Computed values

As measured, BaAl2Si2O8 (celsian, C2/c) has a refractive index of 1.59 (at 589 nm, single listed value). HSE06+BSE predicts that barium aluminosilicate in P3̄ has a binding energy of the lowest Q = 0 exciton of 1.044 eV, a first bright exciton energy EX of 5.834 eV and an index of refraction n at a wavelength of 589 nm accounting for electron-hole attraction of 1.665. HSE06+BSE predicts that scheelite-type hafnium silicate in I4₁/a (+1.2% biaxial strain in the (110) plane) has a binding energy of the lowest Q = 0 exciton of 0.879 eV, a first bright exciton energy EX of 5.914 eV and an index of refraction n at a wavelength of 589 nm accounting for electron-hole attraction of 2.055. G0W0+BSE gives HP3-silicon disulfide a binding energy of the lowest Q = 0 exciton of 0.352 eV, a first bright exciton energy EX of 4.665 eV and an index of refraction n at a wavelength of 589 nm accounting for electron-hole attraction of 2.318. HSE06+BSE predicts that Ba₂Zn₂OSe₂F₂ in I4/mmm has a binding energy of the lowest Q = 0 exciton of 0.463 eV. HSE06+BSE gives SrCd₂C₃N₆ in C2/m a binding energy of the lowest Q = 0 exciton of 0.839 eV, a first bright exciton energy EX of 3.123 eV and an index of refraction n at a wavelength of 589 nm accounting for electron-hole attraction of 2.072. HSE06+BSE gives alpha-Zn2V2O7 in C2/c a binding energy of the lowest Q = 0 exciton of 1.143 eV, a first bright exciton energy EX of 2.993 eV and an index of refraction n at a wavelength of 589 nm accounting for electron-hole attraction of 2.185. HSE06+BSE predicts that LiLu₂NbO₆ in R3 (on the lattice of LiSc2NbO6) (remark: doubtful) has a binding energy of the lowest Q = 0 exciton of 1.114 eV, a first bright exciton energy EX of 4.703 eV and an index of refraction n at a wavelength of 589 nm accounting for electron-hole attraction of 2.176. HSE06+BSE predicts that CaO₃ in Aea2 has a binding energy of the lowest Q = 0 exciton of 2.375 eV.